ordered Hf$_{0.5}$Ti$_{0.5}$NbN$_2$ (space group P2/m, #10) was studied in rev-vdW-DF2, where its ΔE$_f$ equals -1.7 eV/atom.
Within PW91, YBiGa$_2$O$_6$ (space group R3, #146) (remark: doubtful: it includes the strain energy of another functional's geometry) is found to have a ΔE$_f$ of -2.1 eV/atom.